DFT results

* trigonal BCN (P3̄m1): r2SCAN meta-GGA volume per atom 5.9 Å^3/atom
* monoclinic CuTaTe₃ (P2/m): r2SCAN meta-GGA volume per atom 27.0 Å^3/atom
* monoclinic SrRu₂Si (P2₁/m): r2SCAN meta-GGA volume per atom 22.9 Å^3/atom
* triclinic Bi₂TeSe₅ (P1): r²SCAN+rVV10 volume per atom 29.6 Å^3/atom